Calculated properties

We ran DFT (r2SCAN) on Al7Fe5Zr (space group Imm2, #44) and found that its mean Bader charge on zirconium atoms is 1.42 e, its mean Bader charge on iron atoms is -1.60 e and its mean Bader charge on aluminum atoms is 0.94 e.
When Sr2MgZn3Ga4 (space group P-4m2) is calculated with DFT (r2SCAN), the mean Bader charge on strontium atoms is 1.36 e, the mean Bader charge on magnesium atoms is 1.45 e, the mean Bader charge on zinc atoms is -0.39 e and the mean Bader charge on gallium atoms is -0.75 e.
When thallium(I) metaphosphate (space group P-421c, #114) is calculated with DFT (r2SCAN), the mean Bader charge on thallium atoms is 0.84 e, the mean Bader charge on phosphorus atoms is 3.85 e and the mean Bader charge on oxygen atoms is -1.56 e.
We ran DFT (r2SCAN) on Sn2Pd3Na (space group P6mm, #183) and found that its mean Bader charge on sodium atoms is 0.82 e, its mean Bader charge on palladium atoms is -0.56 e and its mean Bader charge on tin atoms is 0.43 e.
When Sr2YGaCr2O7 (space group Ima2) is calculated with r2SCAN+U, the mean Bader charge on strontium atoms is 1.61 e, the mean Bader charge on yttrium atoms is 2.16 e, the mean Bader charge on gallium atoms is 1.84 e, the mean Bader charge on chromium atoms is 1.36 e and the mean Bader charge on oxygen atoms is -1.42 e.
We ran DFT (r2SCAN) on NiPtZnAl (space group P4mm) and found that its mean Bader charge on nickel atoms is -1.09 e, its mean Bader charge on platinum atoms is -1.40 e, its mean Bader charge on zinc atoms is 0.42 e and its mean Bader charge on aluminum atoms is 2.07 e.
We ran r2SCAN+rVV10 on C14H13N4O6V (space group P-1, #2) and found that its mean Bader charge on vanadium atoms is 2.23 e, its mean Bader charge on carbon atoms is 0.33 e, its mean Bader charge on oxygen atoms is -0.87 e, its mean Bader charge on nitrogen atoms is -0.69 e and its mean Bader charge on hydrogen atoms is 0.09 e.
We ran r2SCAN+U on YbUB2O6 (space group R-3, #148) and found that its mean Bader charge on ytterbium atoms is 1.99 e, its mean Bader charge on uranium atoms is 2.53 e, its mean Bader charge on boron atoms is 2.41 e and its mean Bader charge on oxygen atoms is -1.56 e.
We ran DFT (r2SCAN) on Mg3PtIn3Ge2 (space group P-62m) and found that its mean Bader charge on magnesium atoms is 1.59 e, its mean Bader charge on platinum atoms is -2.10 e, its mean Bader charge on indium atoms is 0.21 e and its mean Bader charge on germanium atoms is -1.64 e.
When AgY6Ge2 (space group P-62m, #189) is calculated with DFT (r2SCAN), the mean Bader charge on yttrium atoms is 1.26 e, the mean Bader charge on silver atoms is -2.77 e and the mean Bader charge on germanium atoms is -2.41 e.
When Np2LiK3S6 (space group C2/m, #12) is calculated with r2SCAN+rVV10, the mean Bader charge on potassium atoms is 0.80 e, the mean Bader charge on lithium atoms is 0.92 e, the mean Bader charge on neptunium atoms is 2.06 e and the mean Bader charge on sulfur atoms is -1.24 e.
When RuAl4 (space group Cm) is calculated with DFT (r2SCAN), the mean Bader charge on ruthenium atoms is -4.57 e and the mean Bader charge on aluminum atoms is 1.14 e.
When InCaLiN2 (space group P21/c, #14) is calculated with DFT (r2SCAN), the mean Bader charge on lithium atoms is 0.86 e, the mean Bader charge on calcium atoms is 1.47 e, the mean Bader charge on indium atoms is 1.28 e and the mean Bader charge on nitrogen atoms is -1.80 e.
We ran r2SCAN+rVV10 on C7H7N3O (space group P21/c, #14) and found that its mean Bader charge on carbon atoms is 0.24 e, its mean Bader charge on hydrogen atoms is 0.16 e, its mean Bader charge on oxygen atoms is -1.19 e and its mean Bader charge on nitrogen atoms is -0.53 e.
When La6As3P2Te (space group C2/m) is calculated with r2SCAN+rVV10, the mean Bader charge on lanthanum atoms is 1.66 e, the mean Bader charge on arsenic atoms is -1.71 e, the mean Bader charge on phosphorus atoms is -1.78 e and the mean Bader charge on tellurium atoms is -1.29 e.
When Co6MgAsP3 (space group Amm2, #38) is calculated with DFT (r2SCAN), the mean Bader charge on magnesium atoms is 1.67 e, the mean Bader charge on cobalt atoms is 0.13 e, the mean Bader charge on arsenic atoms is -0.54 e and the mean Bader charge on phosphorus atoms is -0.63 e.
We ran r2SCAN+rVV10 on Tl2UNpS6 (space group P21/c) and found that its mean Bader charge on thallium atoms is 0.67 e, its mean Bader charge on uranium atoms is 2.19 e, its mean Bader charge on neptunium atoms is 2.04 e and its mean Bader charge on sulfur atoms is -0.93 e.
We ran DFT (r2SCAN) on SrPd(PO4)2 (space group P-3) and found that its mean Bader charge on strontium atoms is 1.72 e, its mean Bader charge on palladium atoms is 1.67 e, its mean Bader charge on phosphorus atoms is 3.85 e and its mean Bader charge on oxygen atoms is -1.39 e.
We ran DFT (r2SCAN) on PuLa2S5 (space group Pnma, #62) and found that its mean Bader charge on lanthanum atoms is 1.93 e, its mean Bader charge on plutonium atoms is 1.98 e and its mean Bader charge on sulfur atoms is -1.17 e.
We ran DFT (r2SCAN) on TlNbO(P2O7) (space group P21/c) and found that its mean Bader charge on thallium atoms is 0.86 e, its mean Bader charge on niobium atoms is 2.92 e, its mean Bader charge on phosphorus atoms is 3.89 e and its mean Bader charge on oxygen atoms is -1.45 e.
When In2ZnY3 (space group P4/mmm, #123) is calculated with DFT (r2SCAN), the mean Bader charge on yttrium atoms is 1.43 e, the mean Bader charge on zinc atoms is -1.43 e and the mean Bader charge on indium atoms is -1.43 e.
When Zr4SbN2S (space group P-6m2) is calculated with DFT (r2SCAN), the mean Bader charge on zirconium atoms is 1.64 e, the mean Bader charge on antimony atoms is -1.17 e, the mean Bader charge on nitrogen atoms is -1.98 e and the mean Bader charge on sulfur atoms is -1.44 e.
When CuYCaS3 (space group Pnma, #62) is calculated with DFT (r2SCAN), the mean Bader charge on calcium atoms is 1.55 e, the mean Bader charge on yttrium atoms is 1.99 e, the mean Bader charge on copper atoms is 0.38 e and the mean Bader charge on sulfur atoms is -1.31 e.
We ran DFT (r2SCAN) on NbCuO3 (space group P-1, #2) and found that its mean Bader charge on copper atoms is 0.83 e, its mean Bader charge on niobium atoms is 2.77 e and its mean Bader charge on oxygen atoms is -1.20 e.